compound, space group, case, theory, remark, result
gaseous SiH(NsBu2), -, name: (di-sec-butylamido)hydridosilicon, r2SCAN-D4//ωB97X-D3(BJ), not checked against measurements, ionization energy without geometry relaxation 7.79 eV; adiabatic IP 7.23 eV
α-quartz silica, -, "F–vacancy defect pair (F_O–V_O), charge state -1", r2SCAN, such values missed their lab check, "initial-state shift in O 1s core-electron binding energy (ΔCEBE) from its perfect-crystal value, for a single atom 1.9 Å from the defect center -1.51 eV; initial-state shift in O 1s core-electron binding energy (ΔCEBE) from its perfect-crystal value, for a single atom 2.1 Å from the defect center -1.02 eV; initial-state shift in O 1s core-electron binding energy (ΔCEBE) from its perfect-crystal value, for a single atom 2.3 Å from the defect center -1.88 eV; initial-state shift in O 1s core-electron binding energy (ΔCEBE) from its perfect-crystal value, for a single atom 2.8 Å from the defect center -0.98 eV; initial-state shift in O 1s core-electron binding energy (ΔCEBE) from its perfect-crystal value, for a single atom 3.0 Å from the defect center -1.49 eV; initial-state shift in O 1s core-electron binding energy (ΔCEBE) from its perfect-crystal value, for a single atom 3.1 Å from the defect center -1.05 eV"
Mo, Im-3m, "Br trapped at a vacancy, Br next to 14 Mo", PBEsol on rescaled r2SCAN geometries, "not checked against measurements; the small cell strains the interstitial, raising its energy", "vacancy trapping energy of interstitial bromine neglecting zero-point energy (positive when trapping is favorable) 8.33 eV; energy released when the vacancy captures an interstitial Br atom (positive if exothermic, with r²SCAN zero-point correction) 8.37 eV"
zinc-blende GeSi, F-43m, P replacing Ge (P_Ge), r2SCAN, -, "unpaired-spin count for q = +1 0.0; unpaired-spin count for q = 0 1; local magnetic moment on the P atom in charge state 0, within its PAW sphere 0.05 μB"
the Σ75 (7-51)[11-2] symmetric tilt grain boundary in diamond-cubic Si, -, -, r2SCAN, not checked against measurements, "grain-boundary energy, γGB 0.507 J/m^2; volume expansion per unit grain boundary area 0.04 Å"
gaseous Zr(NMe2)3, -, name: tris(dimethylamido)zirconium, r2SCAN-D4//ωB97X-D3(BJ), not checked against measurements, ionization energy without geometry relaxation 5.24 eV; adiabatic IP 5.15 eV
reaction Ru(cymene)(tmm)* → Ru(CH2C(CH)CH2)(cymene)* + H* on Ru(0001) precovered with 5.0 H per nm², -, "1.59 nm² cell, cymene: p-cymene, tmm: trimethylenemethane", RPBE//rev-vdW-DF2, "the search may have missed a lower arrangement of the layer; the reactant is unbound in this method, so this means little", Ea from the adsorbed reactant 0.01 eV
H2PO4⁻ attack on a Ge(OH)3-OGe(OH)3 cluster representing GeO2 with Ge–O bond rupture in aqueous medium, -, "3 additional explicit waters, etchant concentration 1 mol/L, associative mechanism, alternative to the lowest-energy path located", LC-ωPBE-D3(BJ)/SMD//B3LYP-D4, this method missed its lab check, Gibbs free energy barrier at 25 °C (largest rise from the reactants or any preceding minimum) 40.6 kJ mol⁻¹
"hydroxylated α-Al2O3(0001), with 15.3 bridging OH per nm²", -, "F atom (bonded to P) of intact adsorbed PF5, coverage 0.73 per nm²", PBEsol ΔSCF on r2SCAN+rVV10 geometries, "not checked against measurements; at best metastable, as a reacted form is lower; a bond of the surface opens", F 1s binding energy shift vs. P-bonded F in gaseous PF5 (F–P bond length 1.54 Å) -4.32 eV
"InGaZnO4 (amorphous, low density, 5.53 g/cm³)", -, "Zn atom (bonded to 4 O; 3.79 Å from the defect) at an O vacancy (charge 0; the missing O was bonded to 2 In and 1 Ga; nearest metals Ga at 1.2 Å, In at 1.8 Å, In at 2.6 Å, Ga at 3.3 Å and Zn at 3.6 Å)", HSE06 on r2SCAN geometries, such values missed their lab check; a learned potential made the glass, C_Q(⁶⁷Zn) 24.4 MHz
amorphous HfO2/amorphous SiO2 stack sandwiched between TiN(001) electrodes with 1.7 additional oxygen atoms/nm², -, Si atom (bonded to 3 O at 1.60 to 1.61 Å and 1 F at 1.63 Å; bonded to the added F; 3.6 Å into the amorphous SiO2 from the electrode's outer plane) at F on O's site (2.1 Å into the amorphous SiO2 from the electrode's outer plane) in a stack, r2SCAN, one small model of the interface, Bader partial charge q of silicon (ground state) 3.36 e; number of electrons gained by the core-ionized atom in bands within ~1 eV of EF 0.01
a-In–Ga–Zn–O with cation ratio In:Ga:Zn = 1:1:4, -, "Zn atom (bonded to 3 O; to 4 O without the defect; 2.38 Å from the defect) at an O vacancy holding two H (charge +2; as one H on metal and a hydroxyl; the missing O was bonded to 1 In and 3 Zn; nearest metals Zn at 1.9 Å, Zn at 2.0 Å, Zn at 2.4 Å, In at 2.6 Å and Ga at 3.1 Å)", r2SCAN, such values missed their lab check; a learned potential made the glass, C_Q(⁶⁷Zn) 46.9 MHz; quadrupolar asymmetry parameter ηQ 0.35
aqueous [Ni(C5H5N)(H2O)5]²⁺, -, "octahedral, triplet, ligand bound by 1 ring N; ligand, in any protonation state: pyridine", B3LYP-D4/C-PCM with no outer waters, -, harmonic wavenumber of the highest-frequency mode 3828 cm^-1
atomic Mo adsorbed on Mo/N-terminated β-Mo2N(001), -, -, rev-vdW-DF2, this method missed its lab check, formation energy with solid elemental Mo as reference 2.04 eV
CH4 on GaN(0001) with 75% of top Ga sites capped by OH and 25% by H2O, -, "molecular adsorption, coverage 0.95 nm⁻²", r2SCAN+rVV10, "the slab has an unscreened polarization field; the surface is metastable, as it has a lower form", net Bader charge of the adsorbate 0.00 e; ΔE_vac on adsorption -0.02 eV
oxygen vacancy in amorphous gallium–zinc oxide (Ga:Zn atomic ratio 5:1), -, "realization no. 7 of the 174-atom cell, electron chemical potential at the CBM, atomic reference ½O2", DD-PBE0, a learned potential made the glass; not checked against measurements; the highest saddle's energy is only estimated, "combined formation (lowest) and long-range migration energy, E_f + Eb, in the +2 charge state 6.22 eV"
"RhCl(CO)2 + SiHCl3 → Rh(SiCl3)(CO)2 + HCl (silylation, gas phase)", -, -, PW6B95-D3(BJ) on a saddle from the learned potential OrbMol-v2, not checked against measurements; DFT didn't confirm this saddle, saddle-point electronic energy on the singlet PES relative to the reactant asymptote 110.2 kJ mol⁻¹
N(CH3)3 adsorbed on Co(0001), -, -, detailed balance with unit sticking on optB88-vdW//rev-vdW-DF2, the same calculation in rev-vdW-DF2 missed its lab check on binding energies, log₁₀ of the desorption rate coefficient in s⁻¹ at 200 °C 6.0; log₁₀ of the desorption rate coefficient in s⁻¹ at 300 °C 7.8; log₁₀ of the desorption rate coefficient in s⁻¹ at 400 °C 9.1
cobalt disilicide (CoSi2), Fm-3m, "fluorite-type structure, under a constant hydrostatic pressure of 4 GPa, in shear on (001) along [110], other stresses relaxed, stress and strain counted from the hydrostatic state", r2SCAN, the structure may change to another form before the highest stress; past the first instability in r2SCAN, separation of the neighboring silicon atoms pulled apart most when sheared to 14.9% strain 2.864 Å; separation of the neighboring silicon atoms pulled apart most when sheared to 15.8% strain 2.881 Å; separation of the neighboring silicon atoms pulled apart most when sheared to 16.6% strain 2.896 Å; separation of the neighboring silicon atoms pulled apart most when sheared to 17.5% strain 2.906 Å; separation of the neighboring silicon atoms pulled apart most when sheared to 21% strain 2.938 Å; separation of the neighboring silicon atoms pulled apart most when sheared to 24.5% strain 2.966 Å
cubic boron arsenide, -, "Sb replacing B (Sb_B), 1E20 defects/cc, defect charge +2, free-carrier scattering off", r2SCAN + T-matrix and Boltzmann transport, this method missed its lab check on dopants that give free carriers, mean defect scattering rate of 1.5 THz phonons 0.91 ns⁻¹; mean defect scattering rate of 2 THz phonons 4.6 ns⁻¹; mean defect scattering rate of 3 THz phonons 250 ns⁻¹; mean defect scattering rate of 4 THz phonons 73 ns⁻¹; mean defect scattering rate of 6 THz phonons 62 ns⁻¹; mean defect scattering rate of 8 THz phonons 42 ns⁻¹
the aqueous equilibrium [SiO2F2]²⁻ + HF + H2O ⇌ [SiF3(OH)3]²⁻, -, -, ωB97M-V/SMD//B3LYP-D4 with 12 explicit outer waters, "not checked against measurements, and ωB97M-V/SMD's mean absolute error on binding constants is 1.8 log units", log K at 25 °C 4.6; ΔG°_rxn(25 °C) -26.3 kJ mol⁻¹
bare TiN(100), -, "reaction PhCOOH → C7H5O2* + H* (by O-H scission, with the H going to the surface's N; PhCOOH = benzoic acid), 1.16 nm² cell", rev-vdW-DF2//r2SCAN+rVV10, not checked against measurements, energy change of reaction from isolated reactants to adsorbed products -1.81 eV
H_i near the interfaces of HfO2 with a SiO2 interlayer on Si(001), -, "6.5 Å into the Si from interface 1, the upper (001) face of Si against SiO2, bonded to 2 Si at charge +1, bonded to 1 Si at charge -1, Fermi level at the VBM of Si, against H2 molecules", HSE06, one site in one model; its depth differs with its charge; not checked against measurements, formation energy for a defect charge of +1 0.83 eV
"aqueous conversion of [Al(C4H2O4)(H2O)4]⁺ (octahedral, singlet, ligand bound by 2 carboxyl O) to [Al(C4H2O4)(H2O)5]⁺ (octahedral, singlet, ligand bound by 1 carboxyl O)", -, "balanced by liquid water; ligand, in any protonation state: maleate", ωB97M-V/SMD//B3LYP-D4 with 12 explicit outer waters and a learned potential's vibrations, not checked against measurements; unsure by about 10 kJ/mol, standard free energy change ΔG° at 25 °C 3.0 kJ mol⁻¹
wurtzite aluminum nitride, P6_3mc, "vacancy–H defect pair (V_Al–H_i), charge 0, spin 1, about Cs symmetry, nucleus: Al with 4 N at 1.87 to 1.89 Å, 1.87 Å from the atom with the most spin, mean of 2 alike, the higher in isotropic coupling's size of 2 such", r2SCAN on HSE06 geometries, the isotropic part lacks core polarization, isotropic hyperfine parameter a for ²⁷Al -13.7 MHz; ²⁷Al dipolar hyperfine coupling b (A∥ = a_iso + 2b) 0.51 MHz
Pt(MeCp)Me3 adsorbed on bare C54-TiSi2(001), -, "coverage 0.64 per nm², reacted: split into PtC3H9 (on Si and Ti) and C6H7 (on Ti), 5 Pt-C bonds opened", r2SCAN+rVV10, "not checked against measurements; the thin slab distorts; the surface is metastable, as it has a lower form; other products may be lower", E_ads for reactive adsorption from the gas phase (negative if exothermic) -5.06 eV
dissociative electron capture by gaseous RuF(CO)2 to form the RuF(CO)⁻ anion and neutral CO, -, -, PBE0-D3(BJ)//ωB97X-D3(BJ), not checked against measurements, thermodynamic energy threshold E_thr at 0 K 0.15 eV
wurtzite AlN doped with 8.33% La on the cation sites, -, "0% biaxially strained (0001) film, disorder represented by a single Al44La4N48 SQS, concerted polarization flip through the flat-layered hexagonal structure", LDA, the same calculation in r2SCAN+rVV10 missed its lab check; real films switch at far lower fields, "intrinsic Ec from the steepest slope of the path (forward) 35.1 MV/cm; intrinsic coercive field from max. dE/dP along the path, backward switching 34.5 MV/cm"
rearranged bare β-Ga2O3(010) after hydrogen adsorption to a coverage of 7.3 nm⁻², -, "reaction H(g) → H(surface), lateral cell area of 1.37 nm²", RPBE//r2SCAN+rVV10, "not checked against measurements; a rebuilt layer, which a real surface needn't reach", "integral reaction energy at this coverage, averaged from zero coverage -2.63 eV"
amorphous HfO2 with 6.7 OH/nm², -, "tetrakis(tert-butoxo)hafnium adsorbed on a full inhibitor layer of (dimethylamino)trimethylsilane (bound by SiMe3(NMe2) + H* → SiC3H9* + C2H7N; 2.5 per nm²), lateral cell area: 1.19 nm²", rev-vdW-DF2//r2SCAN+rVV10, not checked against measurements; crowded by its periodic images; one patch of a glass that a learned potential made, E_ads of the molecule (negative = bound) -0.83 eV
a polycrystalline CsCl-type RhAl interconnect line with no liner, -, "trench twice as deep as wide, 295 K, diffuse walls, grains as long as the conductor is wide", r2SCAN + a Boltzmann-Landauer line model, not checked against measurements; some of the line model's inputs missed their lab checks; the comparison may favor copper; the grain boundaries' resistance may not be converged, ratio of its resistance to that of a Cu line with a 2 nm liner at 10 nm trench width 2.76; ratio of its resistance to that of a Cu line with a 2 nm liner at 20 nm trench width 4.35; ratio of its resistance to that of a Cu line with a 2 nm liner at 50 nm trench width 4.59
model 2 of the SiO2/Si3N4 interface, -, N atom (bonded to 3 Si at 1.73 to 1.77 Å; 3.2 Å from the defect's centre; 5.2 Å into the amorphous Si3N4 from the interface) at a Si dangling bond (backed by three N) (charge -1; 5.4 Å into the amorphous Si3N4 from the interface) in a stack, HSE06 ΔSCF, atoms' shifts narrowly missed their lab check; one small model of the interface; the defect has rebonded away from its first site, N 1s core-level shift with respect to the mean binding energy in the interior of a-Si3N4 without the defect 0.17 eV